{"formula": "ScZn12", "sg": "I4/mmm, tetragonal", "xc": "r²SCAN", "phonon-limited resistivity at 300 K along the most conductive direction (r2SCAN, with any spin-orbit correction) [μΩ-cm]": 7.48}
{"formula": "SrCaCd", "sg": "P4/nmm, tetragonal", "xc": "r²SCAN", "phonon-limited resistivity at 300 K along the most conductive direction (r2SCAN, with any spin-orbit correction) [μΩ-cm]": 20.60, "phonon-limited mass resistivity at 300 K [μΩ cm g/cm³]": 78.2}
{"formula": "PrNi2B2C", "sg": "I4/mmm, tetragonal", "xc": "r²SCAN", "phonon-limited resistivity at 300 K along the most conductive direction (r2SCAN, with any spin-orbit correction) [μΩ-cm]": 14.14}
{"formula": "La3ZnO", "sg": "Cmcm, orthorhombic", "case": "spin-orbit: if heavy", "xc": "r²SCAN", "phonon-limited resistivity at 300 K along the most conductive direction (r2SCAN, with any spin-orbit correction) [μΩ-cm]": 94.38, "resistivity along the most resistive direction divided by that along the least resistive (r²SCAN, any spin-orbit correction included)": 1.26, "r2SCAN Ziman electron-phonon resistivity at 77 K, SOC-corrected where applicable [μΩ-cm]": 23.20, "temperature coefficient of the phonon-limited resistivity at 300 K (r2SCAN, with any spin-orbit correction) [% per K]": 0.345, "Drude relaxation time at 300 K [fs]": 5.43, "Drude plasma frequency calculated with r2SCAN [eV]": 2.88}
{"formula": "BaSrCuSi", "sg": "R3m, rhombohedral", "xc": "r²SCAN", "phonon-limited resistivity at 300 K along the most conductive direction (r2SCAN, with any spin-orbit correction) [μΩ-cm]": 33.73}
{"formula": "MoCrAl2B2", "sg": "Amm2, orthorhombic", "xc": "r²SCAN", "phonon-limited resistivity at 300 K along the most conductive direction (r2SCAN, with any spin-orbit correction) [μΩ-cm]": 18.15}
{"formula": "LiTiGa6", "sg": "P4/mmm, tetragonal", "xc": "r²SCAN", "phonon-limited resistivity at 300 K along the most conductive direction (r2SCAN, with any spin-orbit correction) [μΩ-cm]": 15.85}
{"formula": "Li4CuGa3", "sg": "R3m, rhombohedral", "case": "spin-orbit: if heavy", "xc": "r²SCAN", "phonon-limited resistivity at 300 K along the most conductive direction (r2SCAN, with any spin-orbit correction) [μΩ-cm]": 9.13, "resistivity along the most resistive direction divided by that along the least resistive (r²SCAN, any spin-orbit correction included)": 1.06, "r2SCAN Ziman electron-phonon resistivity at 77 K, SOC-corrected where applicable [μΩ-cm]": 1.32, "temperature coefficient of the phonon-limited resistivity at 300 K (r2SCAN, with any spin-orbit correction) [% per K]": 0.380, "τ_Drude (300 K, r2SCAN, SOC-corrected where applicable) [fs]": 12.3, "plasma frequency (r2SCAN, with any SOC correction) [eV]": 6.53}
{"formula": "Zr3O", "sg": "Cmmm", "xc": "r²SCAN", "phonon-limited resistivity at 300 K along the most conductive direction (r2SCAN, with any spin-orbit correction) [μΩ-cm]": 16.84}
{"formula": "Zr3In2Al", "sg": "P4/mmm, tetragonal", "xc": "r²SCAN", "phonon-limited resistivity at 300 K along the most conductive direction (r2SCAN, with any spin-orbit correction) [μΩ-cm]": 14.22}
{"formula": "RuRh7", "sg": "Fm-3m, cubic", "xc": "r²SCAN", "phonon-limited resistivity at 300 K along the most conductive direction (r2SCAN, with any spin-orbit correction) [μΩ-cm]": 7.17}
{"formula": "CoCu3Al6", "sg": "P3m1, trigonal", "xc": "r²SCAN", "phonon-limited resistivity at 300 K along the most conductive direction (r2SCAN, with any spin-orbit correction) [μΩ-cm]": 4.82}
{"formula": "Ti3GaC", "sg": "Cmcm, orthorhombic", "case": "spin-orbit: if heavy", "xc": "r²SCAN", "phonon-limited resistivity at 300 K along the most conductive direction (r2SCAN, with any spin-orbit correction) [μΩ-cm]": 16.48, "resistivity along the most resistive direction divided by that along the least resistive (r²SCAN, any spin-orbit correction included)": 4.13, "phonon contribution to the electrical resistivity at 77 K (Ziman formula) [μΩ-cm]": 2.90, "temperature coefficient of the phonon-limited resistivity at 300 K (r2SCAN, with any spin-orbit correction) [% per K]": 0.408, "τ_Drude (300 K, r2SCAN, SOC-corrected where applicable) [fs]": 11.3, "plasma frequency (r2SCAN, with any SOC correction) [eV]": 3.81}
{"formula": "Li3AgGa", "sg": "P21/m", "xc": "r²SCAN", "phonon-limited resistivity at 300 K along the most conductive direction (r2SCAN, with any spin-orbit correction) [μΩ-cm]": 13.28}
{"formula": "ScRuZn2", "sg": "I4/mmm", "xc": "r²SCAN", "phonon-limited resistivity at 300 K along the most conductive direction (r2SCAN, with any spin-orbit correction) [μΩ-cm]": 13.63}
{"formula": "LaPd3Se4", "sg": "Pm-3n, cubic", "xc": "r²SCAN", "phonon-limited resistivity at 300 K along the most conductive direction (r2SCAN, with any spin-orbit correction) [μΩ-cm]": 76.91}
{"formula": "Sr3Ni4As4", "sg": "C2/m", "case": "spin-orbit: if heavy", "xc": "r²SCAN", "phonon-limited resistivity at 300 K along the most conductive direction (r2SCAN, with any spin-orbit correction) [μΩ-cm]": 56.38, "resistivity along the most resistive direction divided by that along the least resistive (r²SCAN, any spin-orbit correction included)": 1.99, "r2SCAN Ziman electron-phonon resistivity at 77 K, SOC-corrected where applicable [μΩ-cm]": 15.41, "temperature coefficient of the phonon-limited resistivity at 300 K (r2SCAN, with any spin-orbit correction) [% per K]": 0.349, "τ_Drude (300 K, r2SCAN, SOC-corrected where applicable) [fs]": 6.8, "plasma frequency (r2SCAN, with any SOC correction) [eV]": 3.01}
{"formula": "Ti3CSe", "sg": "Cmcm, orthorhombic", "xc": "r²SCAN", "phonon-limited resistivity at 300 K along the most conductive direction (r2SCAN, with any spin-orbit correction) [μΩ-cm]": 52.32}
{"formula": "TiVC", "sg": "I-42d, tetragonal", "xc": "r²SCAN", "phonon-limited resistivity at 300 K along the most conductive direction (r2SCAN, with any spin-orbit correction) [μΩ-cm]": 30.49}
{"formula": "Cu4Zn3Ga2", "sg": "R-3m, rhombohedral", "xc": "r²SCAN", "phonon-limited resistivity at 300 K along the most conductive direction (r2SCAN, with any spin-orbit correction) [μΩ-cm]": 6.53}
{"formula": "Sc3Mg2Pd3", "sg": "P6_3/mcm, hexagonal", "xc": "r²SCAN", "phonon-limited resistivity at 300 K along the most conductive direction (r2SCAN, with any spin-orbit correction) [μΩ-cm]": 60.84}
{"formula": "Y3ZrPd12", "sg": "P4/mmm, tetragonal", "xc": "r²SCAN", "phonon-limited resistivity at 300 K along the most conductive direction (r2SCAN, with any spin-orbit correction) [μΩ-cm]": 8.51}
{"formula": "trigonal BaSi2", "sg": "P-3m1, trigonal", "xc": "r²SCAN", "phonon-limited resistivity at 300 K along the most conductive direction (r2SCAN, with any spin-orbit correction) [μΩ-cm]": 27.65}